First-principles data

formula; system; functional; remark; energy of the transition state with respect to the separated reactants [eV]; barrier height measured from the adsorbed state [eV]; ΔETS = ETS(with inhibitor) − ETS(without inhibitor), best site on each surface [eV]
amorphous SiO2 surface bearing 4.1 OH groups per nm²; "reaction O-H* + Ru(tmm)(CO)3 → O-Ru(CO)3(tmm·H)* (Ru(tmm)(CO)3 = tricarbonyl(trimethylenemethane)ruthenium) at a full inhibitor layer of butyltrihydroxysilane (bound by Si(nBu)(OH)3 + H* → SiC4H11O2* + H2O; 2.8 per nm²), surface cell area 1.45 nm²"; r2SCAN+rVV10; "not checked against measurements; from a constrained structure, not a true saddle; one patch of a glass that a learned potential made; the slab has a lower form; the true top may be higher"; 0.01; 0.69; -0.16